HfZnGa2 (P4/mmm)
functional: MACE-MPA-0 (machine-learned potential)
Voigt–Reuss–Hill shear modulus: 66.76 GPa
Hill-averaged Young's modulus: 170.8 GPa
elastic modulus C11: 200.0 GPa
elastic modulus C12: 88.04 GPa
elastic modulus C13: 93.81 GPa
elastic modulus C33: 207.0 GPa

BaPdSi2 (R-3m)
functional: PET-OMAD-S (machine-learned potential)
Voigt–Reuss–Hill shear modulus: 33.51 GPa
Hill-averaged Young's modulus: 86.53 GPa
elastic modulus C11: 142.9 GPa
elastic modulus C12: 83.97 GPa
elastic modulus C13: 26.58 GPa
elastic modulus C33: 96.17 GPa

Hg4SSe3 (P3m1)
functional: Stillinger-Weber (force field)
Voigt–Reuss–Hill shear modulus: 20.01 GPa
Hill-averaged Young's modulus: 53.59 GPa
elastic modulus C11: 83.87 GPa
elastic modulus C12: 43.57 GPa
elastic modulus C13: 39.21 GPa
elastic modulus C33: 87.54 GPa

PtPdCu6 (P4/mmm)
functional: MACE-MPA-0 (machine-learned potential)
Voigt–Reuss–Hill shear modulus: 56.68 GPa
Hill-averaged Young's modulus: 150.7 GPa
elastic modulus C11: 186.8 GPa
elastic modulus C12: 126.7 GPa
elastic modulus C13: 128.0 GPa
elastic modulus C33: 185.9 GPa

Ag2SnSSe2 (Cmc21)
functional: optPBE-vdW
Voigt–Reuss–Hill shear modulus: 10.42 GPa
Hill-averaged Young's modulus: 28.78 GPa
ν (Hill average): 0.381
aggregate compressional wave velocity VP: 3.223 km s⁻¹
polycrystalline transverse sound velocity: 1.411 km s⁻¹
Debye characteristic temperature from elastic data: 156.7 K

TiMo2Al (F-43m)
functional: MACE-MPA-0 (machine-learned potential)
Voigt–Reuss–Hill shear modulus: 43.65 GPa
Hill-averaged Young's modulus: 121.2 GPa
elastic modulus C11: 206.7 GPa
elastic modulus C12: 166.6 GPa
elastic modulus C44: 72.95 GPa
ν (Hill average): 0.388

K4Pd2SO5 (Cm)
functional: GGA-PBEsol
Voigt–Reuss–Hill shear modulus: 21.15 GPa
Hill-averaged Young's modulus: 55.18 GPa
highest zone-center phonon frequency of the computed cell: 515.2 cm^-1
ν (Hill average): 0.304
aggregate compressional wave velocity VP: 4.144 km s⁻¹
polycrystalline transverse sound velocity: 2.198 km s⁻¹

YLiO₂ (P6₃/mmc, no. 194)
functional: MACE-MPA-0 (machine-learned potential)
Voigt–Reuss–Hill shear modulus: 23.00 GPa
Hill-averaged Young's modulus: 63.72 GPa
elastic modulus C11: 168.0 GPa
elastic modulus C12: 50.94 GPa
elastic modulus C13: 44.82 GPa
elastic modulus C33: 218.2 GPa

Co₂MnIn (Fm3̄m, no. 225)
functional: PET-OMat-S (machine-learned potential)
Voigt–Reuss–Hill shear modulus: 61.31 GPa
Hill-averaged Young's modulus: 160.8 GPa
elastic modulus C11: 186.6 GPa
elastic modulus C12: 120.0 GPa
elastic modulus C44: 92.14 GPa
ν (Hill average): 0.311

YSc₂InN₄ (I4̄m2, no. 119)
functional: MACE-MPA-0 (machine-learned potential)
Voigt–Reuss–Hill shear modulus: 123.7 GPa
Hill-averaged Young's modulus: 302.5 GPa
elastic modulus C11: 342.8 GPa
elastic modulus C12: 100.5 GPa
elastic modulus C13: 111.9 GPa
elastic modulus C33: 305.5 GPa

ordered Ga₀.₂Al₀.₈P (I4̄, no. 82)
functional: PET-MAD-S 1.6 (machine-learned potential)
Voigt–Reuss–Hill shear modulus: 48.03 GPa
Hill-averaged Young's modulus: 120.0 GPa
elastic modulus C11: 133.7 GPa
elastic modulus C12: 47.76 GPa
elastic modulus C13: 58.26 GPa
elastic modulus C33: 122.6 GPa

CsVCl₆ (C2/m, no. 12)
functional: PET-OMat-S (machine-learned potential)
Voigt–Reuss–Hill shear modulus: 3.58 GPa
Hill-averaged Young's modulus: 8.89 GPa
ν (Hill average): 0.243
aggregate compressional wave velocity VP: 2.084 km s⁻¹
polycrystalline transverse sound velocity: 1.215 km s⁻¹
Debye characteristic temperature from elastic data: 123.9 K

CaPdAgZn (R3m, no. 160)
functional: PET-MAD-S 1.6 (machine-learned potential)
Voigt–Reuss–Hill shear modulus: 25.38 GPa
Hill-averaged Young's modulus: 65.64 GPa
elastic modulus C11: 116.8 GPa
elastic modulus C12: 53.18 GPa
elastic modulus C13: 26.14 GPa
elastic modulus C33: 64.14 GPa

Cd2Be2SSe3 (P3m1)
functional: SevenNet-0 (machine-learned potential)
Voigt–Reuss–Hill shear modulus: 19.07 GPa
Hill-averaged Young's modulus: 51.64 GPa
elastic modulus C11: 83.47 GPa
elastic modulus C12: 44.09 GPa
elastic modulus C13: 40.74 GPa
elastic modulus C33: 116.8 GPa

Ge2SnTeS3 (Cm)
functional: r²SCAN
remark: doubtful: it relaxed to a cell whose proportions differ from the given one's by over 8%
Voigt–Reuss–Hill shear modulus: 11.90 GPa
Hill-averaged Young's modulus: 30.80 GPa
highest zone-center phonon frequency of the computed cell: 288.4 cm^-1
ν (Hill average): 0.294
aggregate compressional wave velocity VP: 2.990 km s⁻¹
polycrystalline transverse sound velocity: 1.614 km s⁻¹

Ni₂PbO₄ (Fd3̄m, no. 227)
functional: SevenNet-l3i5 (machine-learned potential)
Voigt–Reuss–Hill shear modulus: 29.68 GPa
Hill-averaged Young's modulus: 83.25 GPa
elastic modulus C11: 156.4 GPa
elastic modulus C12: 134.9 GPa
elastic modulus C44: 56.86 GPa
ν (Hill average): 0.402

Zr₆C₅ (C2/m, no. 12)
functional: PET-OMAD-S (machine-learned potential)
Voigt–Reuss–Hill shear modulus: 127.7 GPa
Hill-averaged Young's modulus: 302.9 GPa
ν (Hill average): 0.186
aggregate compressional wave velocity VP: 7.107 km s⁻¹
polycrystalline transverse sound velocity: 4.414 km s⁻¹
Debye characteristic temperature from elastic data: 601.2 K

Ca2Sb2O7 (C2/m)
functional: MACE-MPA-0+D3(BJ) (machine-learned potential)
Voigt–Reuss–Hill shear modulus: 23.77 GPa
Hill-averaged Young's modulus: 64.66 GPa
ν (Hill average): 0.360
aggregate compressional wave velocity VP: 5.202 km s⁻¹
polycrystalline transverse sound velocity: 2.435 km s⁻¹
Debye characteristic temperature from elastic data: 321.2 K

Cs2AsF5 (I4mm)
functional: PET-MAD-S 1.6 (machine-learned potential)
Voigt–Reuss–Hill shear modulus: 7.56 GPa
Hill-averaged Young's modulus: 19.87 GPa
elastic modulus C11: 26.87 GPa
elastic modulus C12: 11.37 GPa
elastic modulus C13: 14.02 GPa
elastic modulus C33: 29.29 GPa

Au₂Pd₃In (P6̄m2, no. 187)
functional: SevenNet-l3i5 (machine-learned potential)
Voigt–Reuss–Hill shear modulus: 18.79 GPa
Hill-averaged Young's modulus: 53.61 GPa
elastic modulus C11: 153.1 GPa
elastic modulus C12: 122.3 GPa
elastic modulus C13: 96.53 GPa
elastic modulus C33: 159.7 GPa

BaLaAuTe₃ (Cmcm, no. 63)
functional: MACE-MPA-0 (machine-learned potential)
Voigt–Reuss–Hill shear modulus: 12.25 GPa
Hill-averaged Young's modulus: 32.42 GPa
ν (Hill average): 0.323
aggregate compressional wave velocity VP: 2.618 km s⁻¹
polycrystalline transverse sound velocity: 1.339 km s⁻¹
Debye characteristic temperature from elastic data: 136.9 K

NbAs (I41md)
functional: GGA-PBEsol
Voigt–Reuss–Hill shear modulus: 97.37 GPa
Hill-averaged Young's modulus: 247.1 GPa
elastic modulus C11: 294.5 GPa
elastic modulus C12: 153.5 GPa
elastic modulus C13: 121.8 GPa
elastic modulus C33: 237.2 GPa

ordered Y₂P₀.₅Sb₀.₅Bi (P2/m, no. 10)
functional: PET-MAD-S 1.6 (machine-learned potential)
Voigt–Reuss–Hill shear modulus: 36.46 GPa
Hill-averaged Young's modulus: 90.54 GPa
highest zone-center phonon frequency of the computed cell: 235.4 cm^-1
ν (Hill average): 0.242
aggregate compressional wave velocity VP: 4.002 km s⁻¹
polycrystalline transverse sound velocity: 2.336 km s⁻¹

Li5InO4 (C2/m)
functional: MACE-MPA-0+D3(BJ) (machine-learned potential)
Voigt–Reuss–Hill shear modulus: 38.09 GPa
Hill-averaged Young's modulus: 99.67 GPa
ν (Hill average): 0.308
aggregate compressional wave velocity VP: 6.428 km s⁻¹
polycrystalline transverse sound velocity: 3.384 km s⁻¹
Debye characteristic temperature from elastic data: 511.9 K